## Ba2UMnO6 in No. 225
SOGGA11 results
remark: doubtful: the cell is unstable against strain in DFT
G_VRH: 37.49 GPa
VRH-averaged elastic modulus E: 96.27 GPa
elastic constant C11: 109.9 GPa
elastic constant C12: 56.35 GPa
elastic constant C44: 46.99 GPa
ν (Hill average): 0.284

## Hf3Ta3In2 in No. 107
MACE-MPA-0 (machine-learned potential) results
G_VRH: 43.10 GPa
VRH-averaged elastic modulus E: 115.3 GPa
elastic constant C11: 190.8 GPa
elastic constant C12: 59.56 GPa
elastic constant C13: 98.97 GPa
elastic constant C33: 166.2 GPa

## ZnNi5 in No. 189
PET-OMat-S (machine-learned potential) results
G_VRH: 69.92 GPa
VRH-averaged elastic modulus E: 185.9 GPa
E − E(Cmmm): 21.02 meV per atom
ν (Hill average): 0.329
longitudinal wave velocity of the polycrystalline aggregate: 5.558 km s⁻¹
S-wave velocity of the polycrystalline material: 2.804 km s⁻¹

## KInF3 in No. 148
DFT-r2SCAN results
G_VRH: 8.33 GPa
VRH-averaged elastic modulus E: 23.16 GPa
elastic constant C11: 63.18 GPa
elastic constant C12: 40.56 GPa
elastic constant C13: 22.26 GPa

## AgGaSe2 in P42/m
DFT-r2SCAN results
G_VRH: 4.06 GPa
VRH-averaged elastic modulus E: 10.57 GPa
elastic constant C11: 13.57 GPa
elastic constant C12: 1.13 GPa
elastic constant C13: 4.58 GPa

## Ni3Pd3Ga2 in No. 47
MACE-MPA-0 (machine-learned potential) results
G_VRH: 63.30 GPa
VRH-averaged elastic modulus E: 167.3 GPa
ν (Hill average): 0.322
longitudinal wave velocity of the polycrystalline aggregate: 4.940 km s⁻¹
S-wave velocity of the polycrystalline material: 2.533 km s⁻¹
ΘD (elastic): 356.0 K

## ordered Hf0.8Ti0.2S0.2Se1.8 in No. 156
r²SCAN+rVV10 results
G_VRH: 25.11 GPa
VRH-averaged elastic modulus E: 61.01 GPa
elastic constant C11: 127.3 GPa
elastic constant C12: 26.19 GPa
elastic constant C13: 8.99 GPa

## CaLaPt2Si4 in No. 38
PET-OMat-S (machine-learned potential) results
G_VRH: 43.43 GPa
VRH-averaged elastic modulus E: 114.4 GPa
ν (Hill average): 0.317
longitudinal wave velocity of the polycrystalline aggregate: 4.715 km s⁻¹
S-wave velocity of the polycrystalline material: 2.442 km s⁻¹
ΘD (elastic): 302.8 K

## ordered InP0.25As0.5Sb0.25 in No. 82
PET-OMAD-S (machine-learned potential) results
G_VRH: 24.71 GPa
VRH-averaged elastic modulus E: 64.14 GPa
elastic constant C11: 74.06 GPa
elastic constant C12: 42.79 GPa
elastic constant C13: 41.89 GPa
elastic constant C33: 74.10 GPa

## ordered Ta0.5Nb0.5WCo4 in No. 156
PET-OMat-S (machine-learned potential) results
G_VRH: 98.98 GPa
VRH-averaged elastic modulus E: 258.6 GPa
elastic constant C11: 387.3 GPa
elastic constant C12: 148.7 GPa
elastic constant C13: 141.5 GPa
elastic constant C33: 363.8 GPa

## Ca2AlNS2 in Cmc21
PET-MAD-S 1.6 (machine-learned potential) results
G_VRH: 29.66 GPa
VRH-averaged elastic modulus E: 77.50 GPa
ν (Hill average): 0.306
longitudinal wave velocity of the polycrystalline aggregate: 6.625 km s⁻¹
S-wave velocity of the polycrystalline material: 3.499 km s⁻¹
ΘD (elastic): 421.0 K

## Ag8Ga in No. 139, same cell size and shape as Ag8Pb
PET-OMat-S (machine-learned potential) results
G_VRH: 14.30 GPa
VRH-averaged elastic modulus E: 39.41 GPa
elastic constant C11: 74.36 GPa
elastic constant C12: 36.98 GPa
elastic constant C13: 48.66 GPa
elastic constant C33: 66.10 GPa